Simulation summary

Q: What does the mean of r2SCAN and BEEF-vdW give for oxygen on Ta(110) (remark: may be unconverged)?
A: The change in work function at 1/4 ML is -0.35 eV.

Task: estimate the PET-MAD (a learned potential) result for O on Ir–Re–Ir(111).
Answer: O adsorption energy at 1/4 ML -2.49 eV, O adsorption energy from 1/4 to 1/2 ML -2.02 eV, O adsorption energy from 1/2 to 1 ML -0.563 eV and upright O vibration at 1/4 ML 458 cm⁻¹

Q: What does PET-MAD (a learned potential) give for a Σ11(332) grain boundary in Mo with C in hole 1 and its roomy atom taken out?
A: The segregation energy per defect is -0.974 eV and the excess volume is 0.886 Å.

Q: What does OrbMol (a learned potential, on PBE0 structures) give for the insertion of SiFCl into the H3C–SnH3 bond?
A: The insertion barrier is 72.46 kJ/mol, the reaction energy is -171.27 kJ/mol and the singlet-triplet gap of the attacker is 282.35 kJ/mol.

Task: estimate the r2SCAN (CP2K, relaxed) result for S hopping along Si²⁺-O-Si⁴⁺ at a Si(001)/SiO2 interface, model A (across 15: Si-O-Si 142°).
Answer: energy change in the hop 0.409 eV and migration barrier 0.911 eV

Q: What does PET-MAD (a learned potential, unrelaxed) give for interstitial P in an amorphous Ti0.50Si0.50 contact film on Si (site 1, coordinated to 1 Ti, sample 24)?
A: The segregation energy from the bulk is 1.76 eV.

Q: What does the mean of r2SCAN and BEEF-vdW give for oxygen on Cu(111) at -2% strain?
A: The O adsorption energy at 1/4 ML is -1.42 eV, the O adsorption energy from 1/4 to 1/2 ML is -0.048 eV, the O adsorption energy from 1/2 to 1 ML is 1.37 eV, the change in work function at 1/4 ML is 1 eV, the upright O vibration at 1/4 ML is 482 cm⁻¹ and the energy of swapping the top two layers under oxygen is 0.00 eV/atom.

Task: estimate the kinetic Monte Carlo on PET-MAD (a learned potential) result for the oxygen adlayer formed by exposing Pd(111) to 30 langmuirs of O2 at 200 K.
Answer: oxygen coverage 0.61 ML

Q: What does PET-MAD (a learned potential) give for a Σ13(320) grain boundary in Rh with N for its tight atom?
A: The segregation energy per defect is 0.407 eV, the boundary energy is 1.67 J/m² and the excess volume is 0.702 Å.

Q: What does MP2 (PySCF) give for the insertion of SiHCl into the H3Si–NH2 bond?
A: The binding energy of the complex is 91.21 kJ/mol, the insertion barrier is -27.46 kJ/mol and the reaction energy is -209.44 kJ/mol.

Task: estimate the r2SCAN (VASP, relaxed) result for substitutional Al on Si site 4 (1 Ti and 4 Si neighbors) in layer 2 of the a-Ti0.50Si0.50/Si interface (sample 4).
Answer: segregation energy from the bulk -0.996 eV, shift of the electron barrier 0.248 eV and volume added by the dopant 0.204 Å³

Task: estimate the RPA (GPAW) result for an oxygen adlayer on Ir(111).
Answer: O adsorption energy at 1/4 ML -1.63 eV, O adsorption energy from 1/4 to 1/2 ML -1.38 eV and O adsorption energy from 1/2 to 1 ML -0.41 eV

Task: estimate the PET-MAD (a learned potential) result for a (10-15) GB in ruthenium decorated with S in void 1, C in void 3 and another C in place of the tightly packed Ru atom.
Answer: segregation energy per defect -1.03 eV, boundary energy 0.185 J/m² and excess volume 0.886 Å

Task: estimate the r2SCAN meta-GGA result for B substituting for Si in plane 4 (site 1, 4 Si neighbors) at the a-Ti0.50Si0.50/Si interface, sample 26.
Answer: volume added by the dopant -11.7 Å³, energy left once the dopant is taken out 0.0025 eV and volume change left once the dopant is taken out, in size 0.18 Å³

Task: estimate the PET-MAD (a learned potential) result for the second structure of the Σ13(320) grain boundary in Mo with substitutional S at both the loose site and the tight site.
Answer: segregation energy per defect -2.08 eV, boundary energy 0.0965 J/m² and excess volume 0.852 Å

Q: What does PET-MAD (a learned potential) give for O* on the W(110)-supported Mo monolayer with +3% applied strain?
A: The O adsorption energy at 1/4 ML is -4.94 eV, the O adsorption energy from 1/4 to 1/2 ML is -4.87 eV, the O adsorption energy from 1/2 to 1 ML is -4.29 eV and the upright O vibration at 1/4 ML is 443 cm⁻¹.

Q: What does PET-MAD (a learned potential, unrelaxed) give for Sb for Si in plane 2 (site 4, with 4 Si as neighbours) at a contact of amorphous Ni0.50Si0.50 on Si, sample 4?
A: The segregation energy from the bulk is -0.485 eV.

Task: estimate the r2SCAN (our DFT code, on a learned potential's structure) result for a (10-12) Ru grain boundary containing one O atom in each of interstitial voids 1 and 3.
Answer: specific resistance 0.9431 fΩ m²

Task: estimate the r2SCAN (our DFT code) result for O* on the Ru(0001)-supported Pd monolayer with +3% applied strain.
Answer: O adsorption energy at 1/4 ML -1.10 eV, O adsorption energy from 1/4 to 1/2 ML -0.338 eV, O adsorption energy from 1/2 to 1 ML 0.857 eV, change in work function at 1/4 ML 0.77 eV and upright O vibration at 1/4 ML 434 cm⁻¹

Q: What does PET-MAD (a learned potential) give for the elementary diffusion step of tellurium along an O-Si⁴⁺-O linkage in amorphous SiO2 (structure C, around site 38, Si-O-Si bridging angles 127° and 138°)?
A: The formation energy relative to the atom in crystalline Si is 2.47 eV and the energy change in the hop is -1.71 eV.

Q: What does BEEF-vdW (VASP) give for O* on the Re(0001)-supported Al monolayer with +2% applied strain?
A: The O adsorption energy at 1/4 ML is -4.46 eV, the O adsorption energy from 1/4 to 1/2 ML is -4.21 eV, the O adsorption energy from 1/2 to 1 ML is -4.83 eV and the change in work function at 1/4 ML is 0.55 eV.

Task: estimate the LDA (CP2K, on a learned potential's structure) result for a (21-30) ruthenium grain boundary with the atom at its small-volume site removed.
Answer: specific resistance 0.6071 fΩ m²

Q: What does the mean of r2SCAN and BEEF-vdW give for adsorbed oxygen on a single-layer Pd skin on Rh(111)?
A: The O adsorption energy at 1/4 ML is -0.982 eV, the O adsorption energy from 1/4 to 1/2 ML is -0.264 eV, the O adsorption energy from 1/2 to 1 ML is 1.03 eV, the change in work function at 1/4 ML is 0.86 eV, the upright O vibration at 1/4 ML is 460 cm⁻¹ and the energy of swapping the top two layers under oxygen is -0.15 eV/atom.

Task: estimate the PET-MAD (a learned potential) result for B hopping along O-Si⁴⁺-NH(for O) at a thick rough Si(001)/SiO2 interface, model C (around 24: Si-O-Si 136° and 125°) at -2.0% strain with charge +1.
Answer: energy change in the hop -0.601 eV and migration barrier 2.03 eV